Task: estimate the TASK result for BaAgSeF (P4/nmm).
Answer: theoretical TASK band gap indirectness (E_dir − Eg) 0.00 eV

Q: What does TASK give for HBO2 (metaboric acid) (P21)?
A: The theoretical TASK band gap indirectness (E_dir − Eg) is 0.00 eV.